tetragonal Hf2CoNi intermetallic (space group P4/mmm), Ti-on-Hf substitution, 1 in 16; hybrid DFT (HSE06) (remark: doubtful: the cells may differ in a second way, such as a distortion that only some of them made, so their differences needn't come from the stated change); ΔE_sub -0.04 eV
La2CoAlO6 (space group R-3), (11-20) surface, 5.4 Å film; hybrid DFT (HSE06); largest atomic spin magnetic moment 3.054 μ_B
HfZn3Al2Ga (space group C2/m); hybrid DFT (HSE06); average volume per atom 18.3 A^3/atom
tetragonal MnFe2Ni3 intermetallic (space group P4/nmm), (101)-oriented surface, 9.9 Å film; hybrid DFT (HSE06) (remark: doubtful: it includes the strain energy of another functional's geometry); surface energy γ 1.64 J m⁻²
hexagonal V4InC2As (space group P-6m2), (11-20)-oriented surface, 4.5 Å film; HISS; computed Eg 0.00 eV
rhombohedral ordered Cs0.8K0.2H (space group R-3m), (11-20)-oriented surface, 6.5 Å film; DFT (LDA); surface energy γ 0.35 J m⁻²
Mg2Cd3STe4 (space group Imm2), (100) surface, 9.0 Å film; PBEsol+D3(BJ); ionization potential (IP) 5.60 eV
Mo3SnS4Se4 (space group P3m1), As substituting for S (site 2 of 4), 1 in 12; r2SCAN+rVV10; average DOS within approximately ±0.4 eV of the Fermi level 0.197 states/eV per atom
Ta3TiC4 (space group I4/mmm); DFT-PBEsol; formation energy -0.78 eV/atom
VMoGe4 (space group Cmme); DFT-PBEsol; average volume per atom 14.6 A^3/atom
tetragonal Ti2MnIn intermetallic (space group P4/mmm), Hg-on-In substitution, 1 in 8; r2SCAN+SOC (remark: doubtful: it includes the strain energy of another functional's geometry); ΔE_sub 0.07 eV
MgY2Ag5 (space group I4/mmm), Zr substituting for Y, 1 in 8; MACE-MPA-0 (machine-learned potential); ΔE_sub 0.83 eV